Computed values

## triclinic C₁₀H₅IO₃ [P1̄, triclinic]
r2SCAN+rVV10 results
44 component of the elastic stiffness tensor in Voigt notation: 2.8 GPa
55 component of the elastic stiffness tensor in Voigt notation: 9.9 GPa
66 component of the elastic stiffness tensor in Voigt notation: 4.7 GPa
14 component of the elastic stiffness tensor in Voigt notation: 1.3 GPa
15 component of the elastic stiffness tensor in Voigt notation: 0.3 GPa
16 component of the elastic stiffness tensor in Voigt notation: -2.4 GPa

## FeRh4Ir [Pmmm]
DFT (r2SCAN) results
44 component of the elastic stiffness tensor in Voigt notation: 147 GPa
55 component of the elastic stiffness tensor in Voigt notation: 69.0 GPa
66 component of the elastic stiffness tensor in Voigt notation: 184 GPa

## tetragonal CoSn₄ [P4/mmm, tetragonal]
DFT (r2SCAN) results
11 component of the elastic stiffness tensor in Voigt notation: 123 GPa
12 component of the elastic stiffness tensor in Voigt notation: 56.0 GPa
13 component of the elastic stiffness tensor in Voigt notation: 20.7 GPa
33 component of the elastic stiffness tensor in Voigt notation: 180 GPa
44 component of the elastic stiffness tensor in Voigt notation: 32.5 GPa
66 component of the elastic stiffness tensor in Voigt notation: 42.3 GPa

## defect wurtzite C₂HN₃
DFT (r2SCAN) results
11 component of the elastic stiffness tensor in Voigt notation: 620 GPa
12 component of the elastic stiffness tensor in Voigt notation: 76.4 GPa
13 component of the elastic stiffness tensor in Voigt notation: 97.7 GPa
22 component of the elastic stiffness tensor in Voigt notation: 571 GPa
23 component of the elastic stiffness tensor in Voigt notation: 69.5 GPa
33 component of the elastic stiffness tensor in Voigt notation: 845 GPa

## Hf2Zr6Co3Au [C222]
DFT (r2SCAN) results
44 component of the elastic stiffness tensor in Voigt notation: 9.0 GPa
55 component of the elastic stiffness tensor in Voigt notation: 31.7 GPa
66 component of the elastic stiffness tensor in Voigt notation: 26.5 GPa

## tetragonal Pd₅TlAs [P4/mmm, tetragonal]
DFT (r2SCAN) results
11 component of the elastic stiffness tensor in Voigt notation: 205 GPa
12 component of the elastic stiffness tensor in Voigt notation: 141 GPa
13 component of the elastic stiffness tensor in Voigt notation: 115 GPa
33 component of the elastic stiffness tensor in Voigt notation: 217 GPa
44 component of the elastic stiffness tensor in Voigt notation: 57.9 GPa
66 component of the elastic stiffness tensor in Voigt notation: 74.2 GPa

## tetragonal Mg₂ZnCrN₄ [I4̄2m, tetragonal]
DFT (r2SCAN) results
11 component of the elastic stiffness tensor in Voigt notation: 212 GPa
12 component of the elastic stiffness tensor in Voigt notation: 112 GPa
13 component of the elastic stiffness tensor in Voigt notation: 116 GPa
33 component of the elastic stiffness tensor in Voigt notation: 209 GPa
44 component of the elastic stiffness tensor in Voigt notation: 80.5 GPa
66 component of the elastic stiffness tensor in Voigt notation: 89.9 GPa

## tetragonal La₂YP₂ [P4/mbm, tetragonal]
r2SCAN+rVV10 results
11 component of the elastic stiffness tensor in Voigt notation: 127 GPa
12 component of the elastic stiffness tensor in Voigt notation: 57.5 GPa
13 component of the elastic stiffness tensor in Voigt notation: 43.1 GPa
33 component of the elastic stiffness tensor in Voigt notation: 129 GPa
44 component of the elastic stiffness tensor in Voigt notation: 45.2 GPa
66 component of the elastic stiffness tensor in Voigt notation: 44.1 GPa

## monoclinic barium iodate (Ba(IO₃)₂) [C2/c, monoclinic]
DFT (r2SCAN) results
46 component of the elastic stiffness tensor in Voigt notation: -4.2 GPa

## monoclinic BaWO₃(SeO₃) [P2₁/c, monoclinic]
DFT (r2SCAN) results
46 component of the elastic stiffness tensor in Voigt notation: -3.9 GPa

## tetragonal Mg₂Pd₃Ag [P4/mmm, tetragonal]
DFT (r2SCAN) results
11 component of the elastic stiffness tensor in Voigt notation: 153 GPa
12 component of the elastic stiffness tensor in Voigt notation: 81.0 GPa
13 component of the elastic stiffness tensor in Voigt notation: 111 GPa
33 component of the elastic stiffness tensor in Voigt notation: 123 GPa
44 component of the elastic stiffness tensor in Voigt notation: 71.7 GPa
66 component of the elastic stiffness tensor in Voigt notation: 59.4 GPa

## V2O5 [Pnma]
r2SCAN+rVV10 results
11 component of the elastic stiffness tensor in Voigt notation: 109 GPa
12 component of the elastic stiffness tensor in Voigt notation: 53.9 GPa
13 component of the elastic stiffness tensor in Voigt notation: 16.3 GPa
22 component of the elastic stiffness tensor in Voigt notation: 217 GPa
23 component of the elastic stiffness tensor in Voigt notation: 24.9 GPa
33 component of the elastic stiffness tensor in Voigt notation: 53.7 GPa

## trigonal Ba₆NiZn [P3̄1c, trigonal]
DFT (r2SCAN) results
11 component of the elastic stiffness tensor in Voigt notation: 19.8 GPa
12 component of the elastic stiffness tensor in Voigt notation: 7.0 GPa
13 component of the elastic stiffness tensor in Voigt notation: 6.0 GPa
33 component of the elastic stiffness tensor in Voigt notation: 21.7 GPa
44 component of the elastic stiffness tensor in Voigt notation: 5.9 GPa
15 component of the elastic stiffness tensor in Voigt notation: -1.9 GPa

## monoclinic Ca₃Cu₄Si₂ [C2/m, monoclinic]
DFT (r2SCAN) results
46 component of the elastic stiffness tensor in Voigt notation: -9.7 GPa

## Zr2TiIr2In3 [Amm2]
DFT (r2SCAN) results
11 component of the elastic stiffness tensor in Voigt notation: 182 GPa
12 component of the elastic stiffness tensor in Voigt notation: 101 GPa
13 component of the elastic stiffness tensor in Voigt notation: 97.5 GPa
22 component of the elastic stiffness tensor in Voigt notation: 222 GPa
23 component of the elastic stiffness tensor in Voigt notation: 110 GPa
33 component of the elastic stiffness tensor in Voigt notation: 238 GPa

## monoclinic Ba₂V₃O₈(OH) [P2₁/m, monoclinic]
r2SCAN+U results
44 component of the elastic stiffness tensor in Voigt notation: 38.1 GPa
55 component of the elastic stiffness tensor in Voigt notation: 37.6 GPa
66 component of the elastic stiffness tensor in Voigt notation: 45.9 GPa
15 component of the elastic stiffness tensor in Voigt notation: -11.8 GPa
25 component of the elastic stiffness tensor in Voigt notation: -1.3 GPa
35 component of the elastic stiffness tensor in Voigt notation: -4.3 GPa

## monoclinic Ag₆V₂O₅(AsO₄)₂ [C2/c, monoclinic]
DFT (r2SCAN) results
46 component of the elastic stiffness tensor in Voigt notation: 1.3 GPa

## triclinic C₁₄H₁₈F₂N₆O₆ [P1̄, triclinic]
r2SCAN+rVV10 results
44 component of the elastic stiffness tensor in Voigt notation: 10.9 GPa
55 component of the elastic stiffness tensor in Voigt notation: 14.8 GPa
66 component of the elastic stiffness tensor in Voigt notation: 20.2 GPa
14 component of the elastic stiffness tensor in Voigt notation: 5.6 GPa
15 component of the elastic stiffness tensor in Voigt notation: -3.9 GPa
16 component of the elastic stiffness tensor in Voigt notation: -17.8 GPa

## triclinic Nd₂MoO₄(SeO₃)₂ [P1̄, triclinic]
DFT (r2SCAN) results
45 component of the elastic stiffness tensor in Voigt notation: 5.0 GPa
46 component of the elastic stiffness tensor in Voigt notation: 2.1 GPa
56 component of the elastic stiffness tensor in Voigt notation: 5.8 GPa

## orthorhombic MgTaNbO₆ [P2₁2₁2, orthorhombic]
DFT (r2SCAN) results
44 component of the elastic stiffness tensor in Voigt notation: 75.4 GPa
55 component of the elastic stiffness tensor in Voigt notation: 85.8 GPa
66 component of the elastic stiffness tensor in Voigt notation: 100 GPa

## triclinic C₁₆H₂₈Co₂N₂O₂₂P₄ [P1̄, triclinic]
r2SCAN+rVV10 results
11 component of the elastic stiffness tensor in Voigt notation: 54.7 GPa
12 component of the elastic stiffness tensor in Voigt notation: 25.8 GPa
13 component of the elastic stiffness tensor in Voigt notation: 25.8 GPa
22 component of the elastic stiffness tensor in Voigt notation: 49.5 GPa
23 component of the elastic stiffness tensor in Voigt notation: 17.3 GPa
33 component of the elastic stiffness tensor in Voigt notation: 45.5 GPa

## orthorhombic dicobalt carbide (Co₂C) [Pnnm, orthorhombic]
DFT (r2SCAN) results
44 component of the elastic stiffness tensor in Voigt notation: 145 GPa
55 component of the elastic stiffness tensor in Voigt notation: 111 GPa
66 component of the elastic stiffness tensor in Voigt notation: 138 GPa

## triclinic ZnInGaTe₃S [P1, triclinic]
r2SCAN+rVV10 results
44 component of the elastic stiffness tensor in Voigt notation: 30.1 GPa
55 component of the elastic stiffness tensor in Voigt notation: 29.4 GPa
66 component of the elastic stiffness tensor in Voigt notation: 26.5 GPa
14 component of the elastic stiffness tensor in Voigt notation: -0.4 GPa
15 component of the elastic stiffness tensor in Voigt notation: 5.7 GPa
16 component of the elastic stiffness tensor in Voigt notation: 3.5 GPa

## tetragonal calcium silicon nitride (CaSiN₂) [I4̄2d, tetragonal]
DFT (r2SCAN) results
11 component of the elastic stiffness tensor in Voigt notation: 358 GPa
12 component of the elastic stiffness tensor in Voigt notation: 70.7 GPa
13 component of the elastic stiffness tensor in Voigt notation: 115 GPa
33 component of the elastic stiffness tensor in Voigt notation: 145 GPa
44 component of the elastic stiffness tensor in Voigt notation: 119 GPa
66 component of the elastic stiffness tensor in Voigt notation: 53.9 GPa